compound & space group & experiment & method & result \\
\hline
molybdenum difluoride dioxide & Cmcm & - & HSE06 & ion-clamped dielectric constant 3.39; index of refraction (n) 1.84; birefringence magnitude 0.335; reflectance in the transparent region below the gap 0.088; electronic dipole polarizability 6.68 Å³ per formula unit \\
SrB₂Se₆ & Cmc2₁ & - & r²SCAN and r²SCAN+rVV10 & ion-clamped dielectric constant 5.65; ionic contribution to the dielectric constant 3.13; index of refraction (n) 2.38; birefringence magnitude 0.389; reflectance in the transparent region below the gap 0.166; electronic dipole polarizability 32.0 Å³ per formula unit \\
La₂OSeF₂ & R3̄m & - & r2SCAN & ion-clamped dielectric constant 4.55; ionic contribution to the dielectric constant 11.2; index of refraction (n) 2.13; birefringence magnitude 0.039; reflectance in the transparent region below the gap 0.131; electronic dipole polarizability 14.4 Å³ per formula unit \\
Sr₂Zn₂Sb₂O & P6₃/mmc & - & r2SCAN & ion-clamped dielectric constant 9.81; ionic contribution to the dielectric constant 7.65; index of refraction (n) 3.13; birefringence magnitude 0.666; reflectance in the transparent region below the gap 0.266; electronic dipole polarizability 30.2 Å³ per formula unit \\
AgAlSi₂O₆ & C2/c & - & HSE06 & ion-clamped dielectric constant 2.64; index of refraction (n) 1.62; birefringence magnitude 0.045; reflectance in the transparent region below the gap 0.057; electronic dipole polarizability 11.0 Å³ per formula unit \\
Sr₂YNi₂AlO₇ & Ima2 & - & r²SCAN+U and HSE06 & ion-clamped dielectric constant 3.73; ionic contribution to the dielectric constant 10.1; index of refraction (n) 1.93; birefringence magnitude 0.090; reflectance in the transparent region below the gap 0.101; electronic dipole polarizability 19.0 Å³ per formula unit \\
SrGeTeO₆ & P3̄1c & - & r2SCAN & ion-clamped dielectric constant 3.22; ionic contribution to the dielectric constant 5.83; index of refraction (n) 1.80; birefringence magnitude 0.155; reflectance in the transparent region below the gap 0.081; electronic dipole polarizability 12.4 Å³ per formula unit \\
ScWO₄ & Cmmm & - & HSE06 & ion-clamped dielectric constant 4.83; index of refraction (n) 2.20; birefringence magnitude 0.246; reflectance in the transparent region below the gap 0.140; electronic dipole polarizability 9.40 Å³ per formula unit \\
Sr₂MnGe₂O₇ & P4̄2₁m & - & r²SCAN+U and HSE06 & ion-clamped dielectric constant 2.93; ionic contribution to the dielectric constant 6.90; index of refraction (n) 1.71; birefringence magnitude 0.005; reflectance in the transparent region below the gap 0.069; electronic dipole polarizability 17.1 Å³ per formula unit \\
LaAlH6 & R-3m & - & HSE06 & ion-clamped dielectric constant 5.42; index of refraction (n) 2.33; birefringence magnitude 0.038; reflectance in the transparent region below the gap 0.159; electronic dipole polarizability 11.0 Å³ per formula unit \\
titanite-type CaSi₂O₅ & C2/c & - & r2SCAN & ion-clamped dielectric constant 3.09; ionic contribution to the dielectric constant 6.66; index of refraction (n) 1.76; birefringence magnitude 0.048; reflectance in the transparent region below the gap 0.076; electronic dipole polarizability 7.88 Å³ per formula unit \\
strontium lanthanum aluminate & I4mm & SrLaAlO4 (I4/mmm): refractive index = 1.9663 (at 589 nm, middle principal value); SrLaAlO4 (tetragonal, I4/mmm): electronic permittivity = 4.2 (along a, infrared reflectance) & HSE06 & ion-clamped dielectric constant 3.83; index of refraction (n) 1.96; birefringence magnitude 0.016; reflectance in the transparent region below the gap 0.105; electronic dipole polarizability 10.3 Å³ per formula unit \\